DFT results

amorphous In-Ga oxide (In:Ga = 2:1), In atom (bonded to 6 O; 3.23 Å from the defect) at interstitial H (charge -1; as a hydroxyl; nearest metals Ga at 2.6 Å, In at 2.7 Å, In at 2.7 Å, In at 2.8 Å and Ga at 3.0 Å)
functional: HSE06 on r2SCAN geometries
remark: such values missed their lab check, which had only other elements; a learned potential made the glass; it may ionize in a larger cell; metals trap two of the electrons, and in HSE06 such forms are almost never as stable as charge +1
indium-115 quadrupolar coupling C_Q: 211 MHz

non-crystalline In–Ga–Zn oxide with [In]:[Ga]:[Zn] = 3:2:1, In atom (bonded to 5 O; to 4 O without the defect; 3.40 Å from the defect) at an O vacancy holding one H (charge +1; as H on metal; the missing O was bonded to 2 In, 1 Ga and 1 Zn; nearest metals Ga at 1.8 Å, Zn at 2.1 Å, In at 2.2 Å, In at 2.5 Å and In at 3.4 Å)
functional: HSE06 on r2SCAN geometries
remark: such values missed their lab check, which had only other elements; a learned potential made the glass; the sign means little, as η is near 1
indium-115 quadrupolar coupling C_Q: 336 MHz

non-crystalline In–Ga–Zn oxide with [In]:[Ga]:[Zn] = 3:1:1, In atom (bonded to 6 O; 3.58 Å from the defect) at interstitial H (charge +1; as a hydroxyl; nearest metals Zn at 2.3 Å, Zn at 2.5 Å, In at 2.6 Å, In at 2.8 Å and In at 2.8 Å)
functional: r²SCAN
remark: such values missed their lab check, which had only other elements; a learned potential made the glass; includes a lasting rearrangement of the glass
indium-115 quadrupolar coupling C_Q: -156 MHz
electric field gradient asymmetry parameter: 0.74

InGaZnO4 in a low-density amorphous state at 4.75 g/cm³, In atom (bonded to 5 O; 2.63 Å from the defect) at an O vacancy (charge +2; the missing O was bonded to 1 In, 1 Ga and 2 Zn; nearest metals Zn at 1.9 Å, Ga at 2.2 Å, In at 2.6 Å, Zn at 2.7 Å and Zn at 3.0 Å)
functional: LAK on r2SCAN geometries
remark: such values missed their lab check, which had only other elements; a learned potential made the glass; includes a lasting rearrangement of the glass
indium-115 quadrupolar coupling C_Q: 234 MHz

amorphous In-Zn oxide (In:Zn = 2:1), In atom (neighbours O at 2.05, 2.16, 2.16, 2.19 and 2.25 Å; nearest metal In at 3.02 Å; 2.42 Å from the defect) at an O vacancy (charge +2; the missing O was bonded to 2 In and 2 Zn; nearest metals Zn at 2.0 Å, In at 2.2 Å, Zn at 2.3 Å, In at 2.4 Å and In at 3.6 Å)
functional: HSE06 on r2SCAN geometries
remark: such values missed their lab check, which had only other elements; a learned potential made the glass; includes a lasting rearrangement of the glass; the sign means little, as η is near 1
indium-115 quadrupolar coupling C_Q: -309 MHz
electric field gradient asymmetry parameter: 0.95

glassy In2O3, In atom (with a share of the trapped electrons; neighbours O at 2.10, 2.16, 2.16 and 2.58 Å; nearest metal In at 2.75 Å; 3.05 Å from the defect) at interstitial H (charge -1; as a hydroxyl; nearest metals In at 2.6 Å, In at 2.7 Å, In at 2.7 Å, In at 2.9 Å and In at 2.9 Å)
functional: r²SCAN
remark: such values missed their lab check, which had only other elements; a learned potential made the glass; metals trap two of the electrons, and in HSE06 such forms are almost never as stable as charge +1; includes a lasting rearrangement of the glass
indium-115 quadrupolar coupling C_Q: -267 MHz
electric field gradient asymmetry parameter: 0.45

amorphous In-Ga oxide (In:Ga = 3:1), In atom (bonded to 5 O; 3.98 Å from the defect) at an O vacancy (charge +2; the missing O was bonded to 3 In and 1 Ga; nearest metals Ga at 2.0 Å, In at 2.3 Å, In at 2.7 Å, In at 2.8 Å and In at 3.1 Å)
functional: r²SCAN
remark: such values missed their lab check, which had only other elements; a learned potential made the glass; the sign means little, as η is near 1
indium-115 quadrupolar coupling C_Q: -133 MHz
electric field gradient asymmetry parameter: 0.93

non-crystalline In–Ga–Zn oxide with [In]:[Ga]:[Zn] = 4:1:1, In atom (with a share of the trapped electrons; neighbours O at 2.13, 2.17, 2.22, 2.32 and 2.41 Å; nearest metal In at 2.89 Å; 2.69 Å from the defect) at interstitial H (charge -1; as a hydroxyl; nearest metals In at 2.6 Å, In at 2.7 Å, In at 2.7 Å, In at 2.7 Å and In at 2.7 Å)
functional: HSE06 on r2SCAN geometries
remark: such values missed their lab check, which had only other elements; a learned potential made the glass; the structure isn't a minimum in HSE06; it may ionize in a larger cell; metals trap two of the electrons, and in HSE06 such forms are almost never as stable as charge +1
indium-115 quadrupolar coupling C_Q: -152 MHz
electric field gradient asymmetry parameter: 0.70

non-crystalline In-Zn oxide of metal composition In:Zn = 1:1, In atom (bonded to 5 O; 2.56 Å from the defect) at interstitial H (charge +1; as a hydroxyl; nearest metals Zn at 2.5 Å, Zn at 2.5 Å, In at 2.6 Å, Zn at 2.9 Å and Zn at 2.9 Å)
functional: LAK on r2SCAN geometries
remark: such values missed their lab check, which had only other elements; a learned potential made the glass; the sign means little, as η is near 1
indium-115 quadrupolar coupling C_Q: -235 MHz

non-crystalline In-Ga oxide of metal composition In:Ga = 1:5, In atom (with a share of the trapped electrons; neighbours O at 2.09, 2.18, 2.23 and 2.42 Å; nearest metal Ga at 2.58 Å; 3.24 Å from the defect) at an O vacancy holding one H (charge -1; as H on metal; the missing O was bonded to 3 Ga; nearest metals Ga at 1.7 Å, Ga at 1.8 Å, Ga at 2.2 Å, In at 3.2 Å and Ga at 3.4 Å)
functional: r²SCAN
remark: such values missed their lab check, which had only other elements; a learned potential made the glass; metals trap two of the electrons, and in HSE06 such forms are almost never as stable as charge +1
indium-115 quadrupolar coupling C_Q: -321 MHz
electric field gradient asymmetry parameter: 0.71

non-crystalline In-Zn oxide of metal composition In:Zn = 1:3, In atom (bonded to 5 O; 2.99 Å from the defect) at an O vacancy with one H 3.4 Å away (charge -1; as H on metal; the missing O was bonded to 3 In and 1 Zn; the metals nearest to the vacant site are In at 1.7 Å, Zn at 2.0 Å, Zn at 2.2 Å, Zn at 2.7 Å and Zn at 3.0 Å)
functional: LAK on r2SCAN geometries
remark: such values missed their lab check, which had only other elements; a learned potential made the glass; it may ionize in a larger cell; metals trap two of the electrons, and in HSE06 such forms are almost never as stable as charge +1
indium-115 quadrupolar coupling C_Q: 173 MHz

non-crystalline In–Ga–Zn oxide with [In]:[Ga]:[Zn] = 2:3:1, In atom (bonded to 6 O at 2.05 to 2.37 Å), defect-free, quenched sample 6
functional: r²SCAN
remark: such values missed their lab check, which had only other elements; a learned potential made the glass
indium-115 quadrupolar coupling C_Q: -296 MHz
electric field gradient asymmetry parameter: 0.71

non-crystalline In–Ga–Zn oxide with [In]:[Ga]:[Zn] = 10:1:1, In atom (bonded to 6 O; 3.84 Å from the defect) at interstitial H (charge +1; as a hydroxyl; nearest metals In at 2.6 Å, Ga at 2.7 Å, In at 2.7 Å, In at 3.3 Å and In at 3.4 Å)
functional: LAK on r2SCAN geometries
remark: such values missed their lab check, which had only other elements; a learned potential made the glass; includes a lasting rearrangement of the glass
indium-115 quadrupolar coupling C_Q: -204 MHz

non-crystalline In-Zn oxide of metal composition In:Zn = 1:2, In atom (bonded to 4 O; to 5 O without the defect; 3.12 Å from the defect) at interstitial H (charge -1; as a hydroxyl; nearest metals Zn at 2.3 Å, In at 2.4 Å, Zn at 2.5 Å, Zn at 2.6 Å and In at 3.1 Å)
functional: r²SCAN
remark: such values missed their lab check, which had only other elements; a learned potential made the glass; it may ionize in a larger cell; metals trap two of the electrons, and in HSE06 such forms are almost never as stable as charge +1; includes a lasting rearrangement of the glass
indium-115 quadrupolar coupling C_Q: 193 MHz
electric field gradient asymmetry parameter: 0.87

non-crystalline In–Ga–Zn oxide with [In]:[Ga]:[Zn] = 3:1:2, In atom (bonded to 5 O; to 6 O without the defect; 2.43 Å from the defect) at interstitial H (charge +1; as a hydroxyl; nearest metals In at 2.4 Å, In at 2.4 Å, Ga at 2.4 Å, Zn at 2.6 Å and Zn at 3.2 Å)
functional: r²SCAN
remark: such values missed their lab check, which had only other elements; a learned potential made the glass; the sign means little, as η is near 1
indium-115 quadrupolar coupling C_Q: 243 MHz
electric field gradient asymmetry parameter: 0.92

non-crystalline In-Zn oxide of metal composition In:Zn = 5:1, In atom (bonded to 5 O; to 6 O without the defect; 2.71 Å from the defect) at interstitial H (charge -1; as H on metal; nearest metals In at 1.7 Å, In at 1.8 Å, In at 2.7 Å, Zn at 3.4 Å and Zn at 3.6 Å)
functional: LAK on r2SCAN geometries
remark: such values missed their lab check, which had only other elements; a learned potential made the glass; usually not the lowest form at this charge
indium-115 quadrupolar coupling C_Q: 132 MHz

non-crystalline In–Ga–Zn oxide with [In]:[Ga]:[Zn] = 2:1:2, In atom (bonded to 5 O; 3.93 Å from the defect) at interstitial H (charge -1; as a hydroxyl; nearest metals Zn at 2.6 Å, In at 2.6 Å, In at 2.9 Å, In at 2.9 Å and In at 3.0 Å)
functional: r²SCAN
remark: such values missed their lab check, which had only other elements; a learned potential made the glass; it may ionize in a larger cell; metals trap two of the electrons, and in HSE06 such forms are almost never as stable as charge +1
indium-115 quadrupolar coupling C_Q: 195 MHz
electric field gradient asymmetry parameter: 0.47

non-crystalline In–Ga–Zn oxide with [In]:[Ga]:[Zn] = 1:2:1, In atom (bonded to 5 O at 2.00 to 2.39 Å), defect-free, quenched sample 5
functional: r²SCAN
remark: such values missed their lab check, which had only other elements; a learned potential made the glass; the sign means little, as η is near 1
indium-115 quadrupolar coupling C_Q: 409 MHz
electric field gradient asymmetry parameter: 0.93

amorphous In-Ga oxide (In:Ga = 1:1), In atom (bonded to 6 O at 2.07 to 2.33 Å), defect-free, quenched sample 7
functional: r²SCAN
remark: such values missed their lab check, which had only other elements; a learned potential made the glass
indium-115 quadrupolar coupling C_Q: 133 MHz
electric field gradient asymmetry parameter: 0.77

amorphous In-Ga-Zn oxide (In:Ga:Zn = 1:4:1), In atom (bonded to 4 O at 2.02 to 2.08 Å), defect-free, quenched sample 6
functional: HSE06 on r2SCAN geometries
remark: such values missed their lab check, which had only other elements; a learned potential made the glass
indium-115 quadrupolar coupling C_Q: -188 MHz

non-crystalline In–Ga–Zn oxide with [In]:[Ga]:[Zn] = 2:1:1, In atom (bonded to 6 O at 2.14 to 2.33 Å), defect-free, quenched sample 8
functional: r²SCAN
remark: such values missed their lab check, which had only other elements; a learned potential made the glass
indium-115 quadrupolar coupling C_Q: 211 MHz
electric field gradient asymmetry parameter: 0.60

non-crystalline In-Ga oxide of metal composition In:Ga = 1:2, In atom (bonded to 6 O at 2.09 to 2.30 Å), defect-free, quenched sample 6
functional: r²SCAN
remark: such values missed their lab check, which had only other elements; a learned potential made the glass
indium-115 quadrupolar coupling C_Q: 109 MHz
electric field gradient asymmetry parameter: 0.73

amorphous In-Ga-Zn oxide (In:Ga:Zn = 5:1:3), In atom (bonded to 5 O and 1 H; to 6 O without the defect; 2.24 Å from the defect) at an O vacancy holding one H (charge +1; as H on metal; the missing O was bonded to 3 In and 1 Zn; nearest metals Zn at 1.9 Å, In at 2.1 Å, In at 2.2 Å, In at 2.8 Å and Zn at 3.0 Å)
functional: r²SCAN
remark: such values missed their lab check, which had only other elements; a learned potential made the glass
indium-115 quadrupolar coupling C_Q: 160 MHz
electric field gradient asymmetry parameter: 0.75

non-crystalline In–Ga–Zn oxide with [In]:[Ga]:[Zn] = 4:2:3, In atom (bonded to 5 O; 2.58 Å from the defect) at an O vacancy holding one H (charge -1; as H on metal; the missing O was bonded to 2 In and 1 Ga; nearest metals In at 1.8 Å, In at 1.8 Å, Ga at 2.1 Å, In at 3.1 Å and Ga at 3.2 Å)
functional: r²SCAN
remark: such values missed their lab check, which had only other elements; a learned potential made the glass; it may ionize in a larger cell; metals trap two of the electrons, and in HSE06 such forms are almost never as stable as charge +1
indium-115 quadrupolar coupling C_Q: 187 MHz
electric field gradient asymmetry parameter: 0.58